Simulation summary

DFT (r2SCAN) predicts that FeRh2Zn [P4/mmm] has a formation energy of -0.35 eV/atom.
DFT (PBE) predicts that the copper gallium chloride CuGaCl4 [I-4, #82] has a formation energy of -0.95 eV/atom.
r2SCAN+rVV10 predicts that LiAs2F7 [Imm2, #44] has a formation energy of -2.40 eV/atom.
r2SCAN+rVV10 gives the hafnium beryllium telluride Hf5BeTe2 [I4/mcm, #140] (non-spin-polarized) a formation energy of -0.45 eV/atom.
r2SCAN+rVV10 predicts that the cesium rubidium phosphide Cs2RbP7 [Cm, #8] has a formation energy of -0.49 eV/atom.
r2SCAN+rVV10 predicts that BiAs3Te6 [R-3m, #166] has a formation energy of -0.04 eV/atom.
DFT (PBE) gives the lanthanum tungsten osmium boride LaWOs3B4 [Pc, #7] a formation energy of -0.34 eV/atom.
r2SCAN+U predicts that the thallium molybdenum fluoride Tl2MoF6 [I4/mmm, #139] has a formation energy of -2.44 eV/atom.